Calculated properties

Calculations on C5H4N2O3Se2 in P-1 with GW (G0W0 from r2SCAN) yield a calculated smallest direct gap of 4.504 eV.
With DFT-r2SCAN, we obtain for Mg2InSbO6 in R3 a calculated smallest direct gap of 3.151 eV.
Calculations on Mo3Se2S2Te2 in Cm (at 4.5 GPa) with r2SCAN+SOC yield a calculated smallest direct gap of 1.073 eV.
With evGW@r2SCAN, we obtain for Mg3Nb6O11 in P-3m1 (+0.75% equibiaxial strain in (10-10)) a calculated smallest direct gap of 1.892 eV.